[r2SCAN] MgZrZn11 (C2/m): real permittivity ε′ at 633 nm = 6.2, imaginary part of the dielectric function at 633 nm = 33
[r2SCAN] Ba4Zn3Si5 (P-6m2): real permittivity ε′ at 633 nm = 3.6, imaginary part of the dielectric function at 633 nm = 9.7
[r2SCAN] SrScPd2 (P4/mmm): real permittivity ε′ at 633 nm = -7.1, imaginary part of the dielectric function at 633 nm = 13
[r2SCAN] LiPd (P-6m2): real permittivity ε′ at 633 nm = -4.0, imaginary part of the dielectric function at 633 nm = 7.1
[r2SCAN] FeNi6As (P4/mmm): real permittivity ε′ at 633 nm = -13, imaginary part of the dielectric function at 633 nm = 30
[r2SCAN] NaAg2 (Fd-3m): real permittivity ε′ at 633 nm = -14, imaginary part of the dielectric function at 633 nm = 6.6
[r2SCAN] YRh2Pt (R-3m): real permittivity ε′ at 633 nm = -8.6, imaginary part of the dielectric function at 633 nm = 27
[r2SCAN] Sc2ZrNbN4 (P2/m): real permittivity ε′ at 633 nm = -8.4, imaginary part of the dielectric function at 633 nm = 5.3